Computed values

| formula | space group | method | result | measured |
|---|---|---|---|---|
| Ru32Mg31SrP32 | #8 | r2SCAN meta-GGA | density 5.95 g cm⁻³; energy relative to competing phases 27 meV/atom; atomization energy per atom 4.48 eV atom⁻¹; N(E_F) 0.41 per eV per atom | - |
| calcium cyanamide (CaCN2) | #166 | r2SCAN+rVV10 | density 2.32 g cm⁻³; atomization energy per atom 5.94 eV atom⁻¹ | density = 2.29 g/cm³ (given as specific gravity) |
| Bi8Y7Sr16SiO48 | #1 | r2SCANh | density 6.33 g cm⁻³; energy relative to competing phases 44 meV/atom | - |
| Sn2Cu2Nd | #12 | r2SCAN+rVV10 | density 8.17 g cm⁻³; energy relative to competing phases -23 meV/atom; N(E_F) 0.25 per eV per atom | - |
| BiInBa | #62 | r2SCAN+rVV10 | density 6.78 g cm⁻³; energy relative to competing phases 4 meV/atom; atomization energy per atom 3.28 eV atom⁻¹; N(E_F) 0.14 per eV per atom | - |
| Mo2Te3Se | P3m1 | r2SCAN+rVV10 | density 7.44 g cm⁻³; energy relative to competing phases 21 meV/atom; atomization energy per atom 4.10 eV atom⁻¹ | - |
| Na3SnO3NH2 | #2 | r2SCAN meta-GGA | density 3.29 g cm⁻³; energy relative to competing phases 107 meV/atom; atomization energy per atom 3.66 eV atom⁻¹ | - |
| Nb5Te2 | #139 | r2SCAN+rVV10 | density 8.09 g cm⁻³; energy relative to competing phases 19 meV/atom; atomization energy per atom 5.83 eV atom⁻¹; N(E_F) 0.89 per eV per atom | - |